Simulation summary

| Crystal | Space group | Theory | Remark | Result |
|---|---|---|---|---|
| C2H5K2NO5S2 | P2_1/c, no. 14 | r²SCAN+rVV10 | - | mean Bader basin volume (K) 19.8 Å³; mean Bader basin volume (C) 6.4 Å³; mean Bader basin volume (O) 16.9 Å³; mean Bader basin volume (N) 12.3 Å³; mean Bader basin volume (H) 3.8 Å³; mean Bader basin volume (S) 19.3 Å³ |
| Rh-Pt-Sn compound RhPtSn4 | P4/mmm, no. 123 | r2SCAN | - | wavelength (dip in reflectance) 650 nm; reflectance (dip in reflectance) 51 % |
| SrCaMnGaO5 | C2 | r²SCAN+U | - | mean electron mass 0.62 m_e |
| cesium lead vanadium fluoride Cs2PbV3F12 | C2/m, no. 12 | r²SCAN+U | - | computed least direct gap 0.29 eV; computed band gap with spin-orbit coupling 0.28 eV |
| Y2Co2SiC | Immm | r2SCAN | - | electrons per atom (filled shells, Y 4d) 2.0; band centre from the Fermi level (filled shells, Y 4d) -2.75 eV; electrons per atom (filled shells, Co 3d) 7.9; band centre from the Fermi level (filled shells, Co 3d) -2.31 eV; electrons per atom (filled shells, Si 3p) 3.1; band centre from the Fermi level (filled shells, Si 3p) -3.48 eV |
| CsHgCrBr6 | P312 | r²SCAN+U+rVV10 | - | net moment 0.00 μB/atom |
| Bi1 Fe1 O6 Pb1 Ti1 | Imm2, no. 44 | r²SCAN+U shifted to the HSE06 gap | - | refractive index at long wavelengths 2.34; electronic permittivity 5.49; refractive index at 589 nm 2.44; birefringence at long wavelengths 0.024; birefringence at 589 nm 0.028; Abbe number 18 |
| Ti-Ta-Pt compound TiTa2Pt | Ama2, no. 40 | r2SCAN | - | mean Bader basin volume (Ti) 10.3 Å³; mean Bader basin volume (Ta) 16.2 Å³; mean Bader basin volume (Pt) 24.1 Å³ |
| C2H7BF4N4O | P2_1/c, no. 14 | r²SCAN+rVV10 | - | computed band gap 5.52 eV |
| Zr6TiRh5 | Immm | r2SCAN | - | magnetisation 0.14 T; spin polarisation at Fermi level -4 % |
| YMn2Pd9 | P4/mmm | r2SCAN | - | net moment 0.00 μB/atom |
| C2 N4 Ti9 | P-3c1, no. 165 | r2SCAN | - | plasma frequency 2.59 eV; rms Fermi velocity 2.04 ×10⁵ m/s; resistivity times mean free path 16.3 ×10⁻¹⁶ Ω m²; lowest plasma frequency 2.55 eV; highest plasma frequency 2.61 eV; resistivity times mean free path along best axis 15.8 ×10⁻¹⁶ Ω m² |
| YFe3 | R-3m | r2SCAN | metallic, and in good metals electrons carry most of the heat | bulk over shear modulus 1.98; longitudinal sound speed 5.21 km/s; transverse sound speed 2.86 km/s; mean sound speed 3.19 km/s; Debye temperature 379 K; minimum lattice thermal conductivity 0.97 W/(m K) |
| Ni-Cu compound NiCu | I4_1/amd, no. 141 | r²SCAN+SOC | - | orbital moments (spins along c, Ni) 0.046 μB; orbital moments (spins along a, Ni) 0.046 μB |
| C26H18N6O12 | P-1, no. 2 | r²SCAN+SOC | - | valence spin splitting 0.00 meV; valence spin splitting coefficient α 0.00 eV Å; conduction spin splitting 0.00 meV; conduction spin splitting coefficient α 0.00 eV Å |
| α-sodamide | - | r2SCAN | - | electrons per atom (filled shells, N 2p) 4.5; band centre from the valence band top (filled shells, N 2p) -2.48 eV; electrons per atom (filled shells, H 1s) 0.4; band centre from the valence band top (filled shells, H 1s) -5.55 eV |
| Mg-Pd-Zn compound Mg2Pd3Zn2 | Cmmm, no. 65 | r2SCAN | - | reflectance (450 nm) 54 %; reflectance (550 nm) 66 %; reflectance (633 nm) 72 %; reflectance (650 nm) 73 % |
| K3 Li1 Na2 O6 Te1 | Cc, no. 9 | HSE06 | - | computed band gap 4.15 eV |
| Ca2LaUS6 | R3 | r²SCAN+rVV10 shifted to the HSE06 gap | - | onset of direct absorption at 1 per μm 3.36 eV; computed onset above band gap 0.54 eV; onset of direct absorption at 10 per μm 3.45 eV; direct absorption at 589 nm 0.00 per μm; efficiency of an ideal solar cell 0.5 μm thick by direct absorption 2.5 % |
| cesium silver zinc chloride CsAgZn2Cl6 | C2/c, no. 15 | r²SCAN+rVV10 | - | energy above hull 24 meV/atom; cohesive energy 2.99 eV/atom; density 3.59 g/cm³ |
| As3 Mg2 P1 Si2 | C2, no. 5 | r2SCAN | - | hole mass (at 9° from the normal to the bc plane) 0.30 m_e; hole mass (along b) 0.59 m_e; hole mass (at 9° from c) 0.60 m_e |
| Ca-Mg-Al compound Ca3Mg2Al | P4/mmm, no. 123 | r2SCAN | - | states at the Fermi level per eV per atom of its element (Ca 3d) 0.61; states at the Fermi level per eV per atom of its element (Al 3p) 0.55 |
| Y-Mg-Cu compound YMg9Cu3 | C2/m, no. 12 | r2SCAN | - | states at the Fermi level 0.53 per eV per atom |
| Ag-Al compound Ag5Al3 | Fmm2, no. 42 | r2SCAN | - | interband ε2 (3 eV) 7.7; interband ε2 (5 eV) 3.6 |
| francium americium oxide Fr4AmO5 | C2, no. 5 | r2SCAN | - | computed least direct gap 0.72 eV; computed band gap with spin-orbit coupling 0.71 eV |
| TmCo4B | P6/mmm | r2SCAN | - | electrons per atom (filled shells, Tm 5d) 2.3; band centre from the Fermi level (filled shells, Tm 5d) -2.93 eV; electrons per atom (filled shells, Co 3d) 7.8; band centre from the Fermi level (filled shells, Co 3d) -2.51 eV; electrons per atom (filled shells, B 2p) 2.7; band centre from the Fermi level (filled shells, B 2p) -4.30 eV |
| Ni6Cu5Sb | P2/m | r2SCAN | - | reflectance (450 nm) 54 %; reflectance (550 nm) 59 %; reflectance (633 nm) 62 %; reflectance (650 nm) 63 % |
| potassium sodium thallium bromide K3NaTl2Br6 | C2/m, no. 12 | r²SCAN+rVV10 | - | band centre from the valence band top (filled shells, Br 4p) -1.42 eV |
| Ca-Rh-Pt compound Ca8RhPt2 | Cm, no. 8 | r2SCAN | - | nearest neighbours (Ca–Pt) 2.86 Å; nearest neighbours (Ca–Rh) 2.93 Å |
| iron nickel ruthenium germanide FeNiRuGe | F-43m, no. 216 | r2SCAN | - | plasma frequency 5.01 eV; rms Fermi velocity 3.21 ×10⁵ m/s; resistivity times mean free path 8.73 ×10⁻¹⁶ Ω m²; spin polarisation of current 67 % |
| Ga-Al compound Ga4Al3 | C2/m, no. 12 | r2SCAN | - | absorption of a small sphere in water (400 to 700 nm) 2.8 μm²/μm³; absorption of a small sphere in water (700 to 1350 nm) 0.78 μm²/μm³ |
| actinium niobium vanadium oxide AcNbVO6 | C2, no. 5 | r²SCAN+U | - | mean electron mass 14.00 m_e |